## amorphous ZrF4, top Zr atom (originally bonded to 6 F) carrying 2 H (the surface has 2 F fewer), 1.39 nm² cell
r²SCAN+rVV10 results
remark: one site of one small amorphous model
net Bader charge on the Zr atom: 2.73 e
total Bader charge on the ligands: -1.04 e
displacement of the Zr atom toward the vacuum: -0.45 Å
minimum bond length of the Zr atom to the surface: 2.02 Å
residual coordination number of the Zr atom to the surface: 4